Calculated properties

When calcium hexaboride (Pm-3m, No. 221) (no spin) is calculated with DFT (r2SCAN), the crystallographic density Dx is 2.46 g/cm³, the atomisation energy per atom is 6.06 eV atom⁻¹ and the electronic DOS g(EF) is 0.017 per eV per atom. In experiments on CaB6 (Pm-3m), the density is 2.45 g/cm³.

We ran revTPSS on Mn2IrAg (P4/mmm, No. 123) and found that its crystallographic density Dx is 11.97 g/cm³ and its electronic DOS g(EF) is 0.44 per eV per atom.

We ran DFT (r2SCAN) on Eu2Si (Pnma, No. 62) and found that its magnetic moment per atom is 4.7 μB per atom.

We ran DFT (r2SCAN) on BaLaSiO3N (Pnma, No. 62) and found that its incompressibility is 99 GPa.